First-principles data

Formula, Symmetry, Case, Theory, Remark, Result
ScBiRu2O6, R3, "Sc-site Hf (Hf_Sc), substituted fraction x = 1/4", DFT (r2SCAN), "doubtful: the average over energy may be far from the value at the Fermi level itself, and can even change the other way", density of states within about 0.4 eV of the Fermi energy 0.569 states/eV per atom
Ag3Zn4Al4, P-1, -, HSEsol, -, density of states within about 0.4 eV of the Fermi energy 0.257 states/eV per atom
HfTa2Nb3C6, P3m1, "C-site P (P_C) (site 5 of 6), substituted fraction x = 1/24", DFT (PBEsol), -, density of states within about 0.4 eV of the Fermi energy 0.302 states/eV per atom
LaTiGe3, P63/mmc, "La-site Gd (Gd_La), substituted fraction x = 1/6", DFT (PBEsol), -, density of states within about 0.4 eV of the Fermi energy 0.363 states/eV per atom; spin polarization around the Fermi energy -13.44 %; total spin magnetic moment of the cell 6.936 μB; largest single-site spin moment (m_max) 6.897 μB
Sr2CaZn3Sn4, C222, -, r²SCAN+rVV10, -, density of states within about 0.4 eV of the Fermi energy 0.242 states/eV per atom
Zr3GaN, Cmcm, -, hybrid DFT (HSE06), -, density of states within about 0.4 eV of the Fermi energy 0.420 states/eV per atom
Sr2Au3Ga6, P31m, -, DFT-LDA, -, density of states within about 0.4 eV of the Fermi energy 0.410 states/eV per atom
CrRu5, Cm, -, r²SCAN+rVV10, -, density of states within about 0.4 eV of the Fermi energy 0.865 states/eV per atom
TiAl3-type TaPd3, -, "Ta-site Ag (Ag_Ta), substituted fraction x = 1/9", SOGGA11, -, density of states within about 0.4 eV of the Fermi energy 0.458 states/eV per atom
HfZrCS, P63mc, "neutral Zr interstitial, 32-atom cell", DFT (PBEsol), -, density of states within about 0.4 eV of the Fermi energy 0.321 states/eV per atom
AuCu2InS4, I-42m, "neutral Cu monovacancy (V_Cu), 32-atom supercell", mBEEF, "doubtful: the average over energy may be far from the value at the Fermi level itself, and can even change the other way", density of states within about 0.4 eV of the Fermi energy 0.622 states/eV per atom
TiTa3Mo4, P4/mmm, "neutral Ta monovacancy (V_Ta) (site 2 of 3), 32-atom supercell", DFT (r2SCAN), -, density of states within about 0.4 eV of the Fermi energy 0.938 states/eV per atom
SrAu2ZnSn, I-4m2, "Zn-site Al (Al_Zn), substituted fraction x = 1/5", r²SCAN+rVV10, -, density of states within about 0.4 eV of the Fermi energy 0.423 states/eV per atom
Ca3YNi8, Cm, "neutral Y-on-Ca antisite (Y_Ca) (next to 3 Ca, 12 Ni and 1 Y), 36-atom supercell", DFT (PBEsol), -, density of states within about 0.4 eV of the Fermi energy 0.830 states/eV per atom
In5Ga2As2Sb5, Cm, -, r²SCAN+SOC, -, density of states within about 0.4 eV of the Fermi energy 0.038 states/eV per atom
CaInGe, P63/mmc, "neutral Ca vacancy (next to 6 Ge), 36-atom cell", DFT (r2SCAN), -, density of states within about 0.4 eV of the Fermi energy 0.148 states/eV per atom
TaWMo14, P4/mmm, "neutral Ta-on-Mo antisite (site 2 of 5), 32-atom cell", DFT (PBEsol), -, density of states within about 0.4 eV of the Fermi energy 0.556 states/eV per atom
PtNi6AgAl8, Cmmm, "neutral Ni vacancy (site 2 of 3), 32-atom cell", DFT (PBEsol), -, density of states within about 0.4 eV of the Fermi energy 0.359 states/eV per atom
Zr3Ag, Pm-3n, "Ag-site Cu (Cu_Ag), substituted fraction x = 1/8", DFT (r2SCAN), -, density of states within about 0.4 eV of the Fermi energy 1.077 states/eV per atom
Y6PdIn2, P-62m, "Y-site Zr (Zr_Y) (14-fold site), substituted fraction x = 1/18", MS-PBEl, -, density of states within about 0.4 eV of the Fermi energy 1.327 states/eV per atom
AlTi3C, "Pm-3m, No. 221", "substitutional Bi impurity at the Al site, 1-in-8 replacement", vdW-DF3-opt2, -, density of states within about 0.4 eV of the Fermi energy 0.783 states/eV per atom
CrCo8, I4/mmm, "Co-site Fe (Fe_Co) (next to 11 Co and 1 Cr), substituted fraction x = 1/24", DFT (PBEsol), doubtful, density of states within about 0.4 eV of the Fermi energy 1.264 states/eV per atom; spin polarization around the Fermi energy -43.80 %; total spin magnetic moment of the cell 27.07 μB; largest single-site spin moment (m_max) 2.236 μB
rock-salt scandium monosulphide, Fm-3m, "S-site Te (Te_S), substituted fraction x = 1/16", DFT (PBEsol), -, density of states within about 0.4 eV of the Fermi energy 0.532 states/eV per atom
SrLa2InN, P2/m, -, HSE03, -, density of states within about 0.4 eV of the Fermi energy 0.444 states/eV per atom